r2SCAN predicts that polar orthorhombic HfO2 (space group 29) with a cation-site Ti fraction of 12.5% ((111)-oriented film, ε = +2% (biaxial), one Hf28Ti4O64 special quasirandom structure, monodomain, x1 along the long cell axis, x3 along P referenced to fluorite) (remark: not checked against measurements) has an effective piezoelectric coefficient d33,f of a clamped film along the film normal of -6.58 pm/V.
ωB97M-V//ωB97X-D3(BJ) gives the gas-phase ion-pair formation e⁻ + SiMe3(OtBu) → SiMe2(OtBu)⁺ + CH3⁻ + e⁻ (remark: not checked against measurements) a minimum energy thermochemically required for the reaction at 0 K of 9.58 eV.
r²SCAN-D4//ωB97X-D3(BJ) predicts that the gas-phase dissociative ionization e⁻ + InH2Cl → InH2⁺ + Cl + 2 e⁻ (remark: not checked against measurements) has a minimum energy thermochemically required for the reaction at 0 K of 10.96 eV.
RPBE//r²SCAN+rVV10 predicts that the reaction H* + H* → H2(g) (recombinative desorption) at an adatom and the nearest rest atom (Si-H and Si-H) on otherwise clean Si(111)2×2 with adatoms (1.54 nm² simulation cell) (remark: not checked against measurements) has a ΔE to the non-interacting products (reaction energy) of 1.38 eV, a pre-desorption reaction energy (to adsorbed products) of 1.38 eV and an energy cost of desorbing the gaseous product from the surface of 0.00 eV.
r2SCAN predicts that H interstitial in amorphous In-Ga-Zn-O (In:Ga:Zn = 1:1:2) (+1 charge state, OH with O bonded to Zn×2 (1.90/2.07 Å) and In (2.34 Å), d(H···O) = 1.57 Å to the next O) (remark: a learned potential made the glass; this method's wavenumbers just missed their lab check) has a harmonic O-H stretching frequency of 2767 1/cm, a R_O-H of 1.013 Å and a q_Bader(H) of 0.63 e.
r²SCAN-D4//ωB97X-D3(BJ) predicts that the gas-phase dissociative ionization e⁻ + Zr(OtBu)3 → Zr(OtBu)2⁺ + OtBu + 2 e⁻ (remark: not checked against measurements) has a minimum energy thermochemically required for the reaction at 0 K of 10.54 eV.
r²SCAN ΔSCF on HSE06 geometries gives an O atom (bonded to 2 Si at 1.61 to 1.62 Å with an angle of 135°; 3.0 Å from the defect's centre; 3.1 Å into the amorphous SiO2 from the interface) at an O vacancy with added 2 F (charge 0; 0.4 Å into the amorphous SiO2 from the interface) in a stack of SiO2-covered Si(001) (model #2) (remark: atoms' shifts narrowly missed their lab check; one small model of the interface) an O 1s core-level shift with respect to the mean binding energy in the interior of a-SiO2 without the defect of 0.18 eV.
r²SCAN+rVV10 gives the reaction H2O(g) → O(surface) + H2(g) on tungsten (110) surface, bare before adsorption, with 14.2 × 10¹⁴ O atoms/cm² adsorbed (in-plane supercell area: 0.85 nm2) (remark: this method missed its lab check) an integral reaction energy at this coverage, averaged from zero coverage of -1.76 eV.